At the DFT (r2SCAN) level, CsRuWO6 (Imma) shows a heat of formation of -1.89 eV atom⁻¹.
According to DFT (r2SCAN), Ce3Mn2N6 (I4/mmm) has a volume per atom of 12.4 Å³ per atom.
At the r²SCAN+U+V (U and V by linear response) level, Mn2CrCl6 (Pnnm) (element: Cr) shows a r2SCAN+U+V max. site moment of 4.51 μB.
At the r²SCAN+rVV10 level, Hf2TeBr6 (P-1) (NSP calculation) shows a crystallographic density Dx of 5.57 g/cm³ and a cohesive energy of the solid of 4.19 eV atom⁻¹.
According to DFT (r2SCAN), ordered YMg0.5Zn1.5 (R-3m) has a crystallographic density Dx of 5.42 g/cm³, a cohesive energy of the solid of 2.70 eV atom⁻¹ and a DOS at EF of 0.604 per eV per atom.
According to DFT (PBE), AgAuI4 (P2/c) has a computed lowest direct bandgap of 0.39 eV.
At the r²SCAN+rVV10 level, CuTiS2 (R3m) shows a volume per atom of 16.2 Å³ per atom.
According to r²SCAN+rVV10, Ba3SiO (Pnma) has a volume per atom of 30.4 Å³ per atom.